Calculated properties

- bare W(110), (cyclopentadienyl)tris(dimethylamido)hafnium adsorbed on a full inhibitor layer of trimethoxy(phenyl)silane (bound by SiPh(OMe)3 → SiC9H13O3* + ½ H2; 1.3 per nm²), less one molecule per cell,, 1.48 nm² cell, gas at 10 Pa: transition-state theory on optB88-vdW//r2SCAN+rVV10 (remark: not checked against measurements; with estimated vibrations) lg θ_eq for molecular adsorption at 250 °C, with no reactions considered -4.0
- wurtzite gallium(III) nitride, V(Ga)–B(Ga) pair, total magnetic moment 2 μB for q = -1 and 1 μB for q = -2: DD-r2SCAN charge-state transition level (−1/−2) referenced to the VBM 2.14 eV, charge-state transition level (−1/−2) under the CBM 1.55 eV
- metallic rhodium (Rh) (Fm-3m, no. 225), freestanding 0.76 nm (100) film, slab of 4 atomic layers, ordered Cl adlayer (6.9 atoms/nm²) on the top surface: RPBE on rescaled r2SCAN geometries density of states at the Fermi energy per conductor atom 1.84 states/(eV atom)
- B27-titanium monoboride: r2SCAN+rVV10//rev-vdW-DF2 (remark: not checked against measurements) Gibbs formation energy at 200 °C, harmonic phonons -0.905 eV/atom, Gibbs formation energy at 300 °C, harmonic phonons -0.901 eV/atom, Gibbs formation energy at 400 °C, harmonic phonons -0.897 eV/atom
- CoSi (P213), free-standing 1.1 nm thick (100) film, 20 atomic layers, both faces Co/Si-terminated and cut 1.32 Å above the next Co/Si layer: PBEsol on rescaled r2SCAN geometries (remark: not checked against measurements) per-atom excess energy E_exc vs. bulk (0 K) 0.360 eV/atom, excess energy per unit nominal surface area at 0 K 3.00 J m-2
- amorphous In-Ga-Zn oxide (In:Ga:Zn = 2:1:2), O atom (bonded to 2 Ga and 2 Zn; 3.02 Å from the defect) at an O vacancy (charge 0; the missing O was bonded to 3 In and 1 Ga; nearest metals Ga at 1.6 Å, In at 1.9 Å, In at 2.4 Å, In at 2.4 Å and Ga at 3.5 Å): r2SCAN (remark: not checked against measurements; a learned potential made the glass; with the core hole its sign may differ) ΔE_B(O 1s, initial state) with respect to the pristine-film O average 0.36 eV, ΔE_B(O 1s, initial state) with respect to the same site in the defect-free cell -0.08 eV
- the reaction MoF6* + Si* → MoF5* + SiF* on Si-terminated tetragonal MoSi2(112) precovered with 16.9 Si per nm², 1.24 nm² cell: harmonic transition-state theory on r2SCAN+rVV10//rev-vdW-DF2 (remark: the same calculation in rev-vdW-DF2 missed its lab check on clean surfaces' barriers; the layer rearranges into a lower form than its reference; the surface itself rearranges; the layer has a lower arrangement that the search missed; the path may rise further; only an estimate, as no saddle converged; may be too fast, as any rise to the separated fragments isn't counted) 200 °C forward rate constant per site at unit coverages, log10(k/s⁻¹) -3.4, 300 °C forward rate constant per site at unit coverages, log10(k/s⁻¹) -0.6, 400 °C forward rate constant per site at unit coverages, log10(k/s⁻¹) 1.4
- diamond cubic silicon, Os(i) center, charge +1, spin 1/2, about D2d symmetry, nucleus: Si with 4 Si at 2.36 to 2.38 Å and 1 Os at 2.75 Å, 2.75 Å from the atom with the most spin, mean of 2 alike: HSE06 (remark: sensitive to the k-mesh; rough, as it's sensitive to the k-mesh; the isotropic part lacks core polarization) smallest-magnitude principal value of the ²⁹Si hyperfine tensor 3.09 MHz, intermediate-magnitude principal value of the ²⁹Si hyperfine tensor 5.88 MHz, ²⁹Si A-tensor eigenvalue of greatest magnitude 6.95 MHz
- unsupported 6-cation-layer slab model of the (100) surface of cubic fluorite CeO2 (Fm-3m), 4 H2O adsorbed on each surface per 29 Å² cell: one-shot HSE06 on r2SCAN+rVV10 orbitals and geometries (remark: not checked against measurements; some molecules are loosely bound and turn easily; sensitive to the arrangement of H; one-shot gaps come out too wide in this compound; the k-mesh can miss a band edge) depth of the bulk conduction band minimum below the mean vacuum level of the two faces 3.40 eV
- CHNH on the silicon-terminated PtSi(011) surface, Miller index referred to axes b < a < c: rev-vdW-DF2 nearest-neighbour C_ads–Si_surf distance 1.93 Å, nearest-neighbour C_ads–Pt_surf distance 2.31 Å, nearest-neighbour N_ads–Si_surf distance 1.76 Å, C-H bond length of the adsorbed species 1.10 Å, C-N bond length of the adsorbed species 1.41 Å, N-H bond length of the adsorbed species 1.02 Å
- the aqueous equilibrium [PO(OH)3] ⇌ [PO2(OH)2]⁻ + H⁺: r2SCAN-D4/SMD//B3LYP-D4 with no outer waters and a literature proton hydration energy (remark: the same calculation in ωB97M-V/SMD missed its lab check; the method's mean absolute error on like measurements is 4.0 log units) negative base-10 logarithm of the acid dissociation constant at 25 °C 1.1
- gas-phase dissociative electron attachment e⁻ + InMe2(OCH2CF3) → InMe2⁻ + OCH2CF3: ωB97M-V//ωB97X-D3(BJ) (remark: not checked against measurements) minimum energy thermochemically required for the reaction at 0 K 2.49 eV
- an O vacancy with added 2 H near the interface of amorphous Al2O3 on amorphous In3GaZn2O8, 0.4 Å into the amorphous Al2O3 from interface 1: r2SCAN (remark: one site in one model; a lower structure may be missing; the passivant doesn't stay bonded at the defect; not checked against measurements) total binding energy with respect to 2 isolated H atoms (positive = stable), Fermi level at the a-In3GaZn2O8 valence band edge 7.84 eV, −ΔE for the capture of 2 free H atoms, E_F at midgap of a-In3GaZn2O8 6.66 eV, E_b relative to 2 free H atoms (positive if bound), E_F at the CBM of a-In3GaZn2O8 5.48 eV
- Al3Sc (Pm-3m), free-standing 0.71 nm thick (111) film, 3 atomic layers, with 3.5 Cl atoms/nm² adsorbed in an ordered layer on the top face: PBEsol on rescaled r2SCAN geometries (remark: not checked against measurements) adsorption energy per Cl atom relative to ½ Cl2 (negative = bound, no ZPE) -2.53 eV
- O-site vacancy in the amorphous phase of Ga2O3, 180-atom cell, configuration 6: HSE06 (relaxed in HSE06) + transition-state theory with r2SCAN prefactors (remark: a learned potential made the glass; not checked against measurements; corrected for the glass's own relaxation) log10 of the defect diffusion coefficient in cm²/s for charge state +2 at 100 °C -24.3, log10 of the defect diffusion coefficient in cm²/s for charge state +2 at 200 °C -19.4, log10 of the defect diffusion coefficient in cm²/s for charge state +2 at 300 °C -16.3, log10 of the defect diffusion coefficient in cm²/s for charge state +2 at 400 °C -14.1
- gaseous As(OH)3⁺, doublet, cation of: trihydroxyarsine: ωB97X-D3(BJ) As–O distance (center to ligand) 1.708 Å, ∠O–As–O 106 degrees
- amorphous HfO2 with 6.7×10¹⁴ OH/cm², reaction O-[C3H9Si]* + Hf(NEtMe)4 → O-Hf(NEtMe)3* + [C3H9Si]NEtMe (Hf(NEtMe)4 = tetrakis(ethylmethylamido)hafnium) at a full inhibitor layer of (dimethylamino)trimethylsilane (bound by SiMe3(NMe2) + H* → SiC3H9* + C2H7N; 2.5 per nm²), less one molecule per cell,, 1.19 nm² periodic slab, gas held at 10 Pa: transition-state theory on rev-vdW-DF2//r2SCAN+rVV10 (remark: not checked against measurements; crowded by its periodic images; one patch of a glass that a learned potential made; other bonds change too; with estimated vibrations) common logarithm of the net per-site reaction rate in s⁻¹ at 150 °C, competition from other reactions ignored -14.0, common logarithm of the net per-site reaction rate in s⁻¹ at 250 °C, competition from other reactions ignored -12.9, common logarithm of the net per-site reaction rate in s⁻¹ at 350 °C, competition from other reactions ignored -12.2
- the gas-phase ligand exchange SiH3N(CH3)2 + Zn(C2H5)2 → SiH3CH2CH3 + Zn(N(CH3)2)(C2H5): ωB97M-V//ωB97X-D3(BJ) (remark: not checked against measurements) reaction enthalpy ΔH_r (298 K) 12.1 kJ mol⁻¹, reaction Gibbs energy Δ_rG at 100 °C and 1 bar 11.1 kJ mol⁻¹, reaction Gibbs energy Δ_rG at 200 °C and 1 bar 10.9 kJ mol⁻¹, reaction Gibbs energy Δ_rG at 300 °C and 1 bar 10.7 kJ mol⁻¹, reaction Gibbs energy Δ_rG at 400 °C and 1 bar 10.5 kJ mol⁻¹
- cation-codoped polar orthorhombic HfO2 containing Ca (3.12% of cation sites) and Nb (6.25% of cation sites), unstressed, disorder represented by a single Hf29Nb2CaO64 quasirandom cell: r2SCAN (remark: not checked against measurements) a 5.251 Å, b 5.029 Å, c 5.063 Å
- (Sc, Nb) co-doped monoclinic ZrO2 (P21/c) with 3.12% Sc and 3.12% Nb on the cation sites, unstressed, disorder represented by a single Zr30ScNbO64 quasirandom cell: LDA (remark: not checked against measurements) direction-averaged optical permittivity 5.35
- polar Pca2₁ phase of Hf0.5Zr0.5O2 with 3.12 cat.% Te, 0 GPa, one Zr16Hf15TeO64 quasirandom supercell, spatially uniform +P to −P switching, cross-plane oxygen motion through Pbcm: HSE06 on r2SCAN+rVV10 geometries computed bandgap energy (at the transition state) 4.63 eV
- T-phase (P42/nmc) ZrO2 (001) film with 6 layers of metal ions and vacuum on both sides, orientation given for a 3.6 × 3.6 × 5.2 Å bulk cell, each surface carrying 2 adsorbed HCl per 26 Å²: r2SCAN+rVV10 (remark: the same calculation in HSE06 missed its lab check; sensitive to the arrangement of H; the k-mesh can miss a band edge) average bulk-referenced IP of the two surfaces 9.22 eV
- alpha-Si3N4 (P31c), Nb on Si's site, on the 6c site with 4 N neighbours at a mean 1.74 Å: DD-RSH-CAM (remark: this method missed its lab check on levels) photoluminescence linewidth at 300 K for recombination of a conduction-band electron with the defect in charge state +1 0.69 eV
- free-standing (0001) film of 4 cation layers cut from hexagonal (P-3m1) La2O3, 3.9 × 3.9 × 6.1 Å cell setting, 2×2 lateral supercell, uptake of 3 H2O per 53 Å² of each surface: r2SCAN+rVV10 (remark: not checked against measurements; the film left that phase as it relaxed, and what it became depends on the search; the phase may yet survive in DFT) layer-averaged bond length for cation layer 1 (layer 1 outermost, both faces averaged) 2.500 Å, layer-averaged bond length for cation layer 2 (layer 1 outermost, both faces averaged) 2.442 Å
- reaction Cu(P(CH3)3)(acac)* + H* → Cu(P(CH3)3)* + Hacac* on Al-terminated θ-CuAl2(001), Hacac: acetylacetone (enol), acac: acetylacetonate: optB88-vdW//rev-vdW-DF2 (remark: the same calculation in rev-vdW-DF2 missed its lab check; a bond is so stretched that an adsorbate may be little more than its pieces; the barrier may be far too high, as the path may not begin at the reactant's lowest pose; probably too high; only an estimate, as no saddle converged) ΔE‡ from the separately adsorbed reactants 1.98 eV
- amorphous Hf0.5Zr0.5O2 film on amorphous SiO2, O atom (bonded to 2 Si at 1.63 Å with an angle of 130°; 5.9 Å into the amorphous SiO2 from the interface) in a stack: HSE06 (remark: one small model of the interface) oxygen partial atomic charge (IAO scheme, ground state) -0.91 e
- Ga-substituted rutile TiO2 (12-f.u. supercell, 2 Ga_Ti, 1 oxygen vacancy), lowest arrangement found, stress-free, space group Pmm2, the ideal rutile cell's axes a ≤ b, single domain at 0 K and fixed strain: PBEsol (remark: the same calculation in r2SCAN+rVV10 missed its lab check; a very soft mode makes the permittivity uncertain along one axis; functionals disagree over twofold along one direction; the cell is polar, so this may be a frozen ferroelectric's response; its symmetry isn't settled; undoped rutile TiO2 comes out much too soft) min. principal dielectric constant (static) 87.8, intermediate principal static dielectric constant 141, static relative permittivity ε_r (maximum principal value) 6580
- Cu(111) with adsorbed CHCCH: rev-vdW-DF2 (remark: this method missed its lab check) ΔE_form (ref. CH4(g) and H2(g)) 5.22 eV
- pristine TiN (100) facet, F atom (in C4F6; bonded to C, and to Ti of the surface; one of 2 alike) of reacted octafluorocyclobutane (split into C4F6 (on Ti) and 2 × F (on Ti)), surface concentration Γ = 0.86 nm⁻²: r2SCAN ΔSCF on r2SCAN+rVV10 geometries (remark: its lab check passed, but had no case like this; other products may be lower) fluorine 1s electron binding energy below the Fermi level after calibration against a single experimental peak 688.62 eV
- interstitially incorporated O2 molecule in amorphous gallium-zinc oxide (Ga:Zn molar ratio of 1:1), located by a void, where at net charge 0 it sits as triplet molecular O2, one end forming a 2.46 Å Zn–O bond and the other O free of metal bonds: r2SCAN (remark: a learned potential made the glass; not checked against measurements, and a related check on crystals missed; one site in one model) charge-state transition level (0/−2) under the CBM 0.56 eV, charge-state transition level (0/−1) under the CBM 0.37 eV, charge-state transition level (−1/−2) under the CBM 0.75 eV
- an isolated pair of neutral Ga and In atoms, lowest electronic state found, classical scattering by the repulsive part of the potential, by centre-of-mass energy: scalar-relativistic CCSD(T) (remark: not checked against measurements) transport cross-section σ_tr at E = 100 eV 4.47 Å², transport cross-section σ_tr at E = 300 eV 2.89 Å²
- reaction 3 NiCp(NO)(g) + SiCl4(g) + 7/2 H2(g) → Ni3Si(s) + 3 CpH(g) + 3 NO(g) + 4 HCl(g): RPBE//rev-vdW-DF2 (remark: this method missed its lab check, putting depositions too far uphill) ZPE-uncorrected reaction energy (electronic energies only) 4.03 eV, Gibbs free energy of reaction at 200 °C and 1 bar partial pressure of each gas 1.89 eV, Gibbs free energy of reaction at 300 °C and 1 bar partial pressure of each gas 1.43 eV, Gibbs free energy of reaction at 400 °C and 1 bar partial pressure of each gas 0.99 eV